First-principles data

rev-vdW-DF2 predicts that Al(CH3)3 adsorbed on Al/Co-terminated CoAl(110) precovered with 6.6 CO per nm² (0.91 nm² cell) (remark: an adsorbed state may be short-lived) has a longest Al-C bond length in the adsorbate of 2.03 Å. rev-vdW-DF2 gives Al(C2H5)3_ad on the Al3Sc(111) facet terminated by both Al and Sc and already bearing I adatoms at an areal density of 5.2 nm⁻² (supercell area of 1.16 nm²) a longest Al-C bond length in the adsorbate of 2.00 Å and a longest carbon-carbon bond length in the adsorbate of 1.54 Å.